We ran r2SCAN on ErNiBC [P4/nmm, tetragonal] and found that its L* (CIELAB colour) is 75, its a* coordinate in CIELAB color space is 1, its color parameter b* is 1 and its chroma C* is 1.
We ran r2SCAN+rVV10 on AgInSe2 [P3m1] and found that its L* (CIELAB colour) is 57, its a* coordinate in CIELAB color space is 0.00, its color parameter b* is -7 and its chroma C* is 7.
When Ca4Mg3Zn2 [C2/m] is calculated with r2SCAN, the L* (CIELAB colour) is 89, the a* coordinate in CIELAB color space is -1, the color parameter b* is 5 and the chroma C* is 5.
We ran r2SCAN on Sr<sub>2</sub>Rh<sub>4</sub>GaAs<sub>3</sub> [P-4m2, tetragonal] and found that its L* (CIELAB colour) is 78, its a* coordinate in CIELAB color space is -1, its color parameter b* is 6 and its chroma C* is 7.
We ran r2SCAN on Mg<sub>2</sub>Ni<sub>6</sub>B [Fm-3m, cubic] and found that its L* (CIELAB colour) is 81, its a* coordinate in CIELAB color space is -1, its color parameter b* is 7 and its chroma C* is 7.
When Ni<sub>2</sub>Te<sub>3</sub> [R-3m, rhombohedral] is calculated with r2SCAN+rVV10, the L* (CIELAB colour) is 83, the a* coordinate in CIELAB color space is -1, the color parameter b* is 7 and the chroma C* is 7.
We ran r2SCAN on Ba<sub>2</sub>SrCaAu [P4/mmm, tetragonal] and found that its L* (CIELAB colour) is 85, its a* coordinate in CIELAB color space is 2, its color parameter b* is 13 and its chroma C* is 13.
When Ti4Fe3Co2 [P-3m1] is calculated with r2SCAN, the L* (CIELAB colour) is 77, the a* coordinate in CIELAB color space is 0.00, the color parameter b* is -1 and the chroma C* is 1.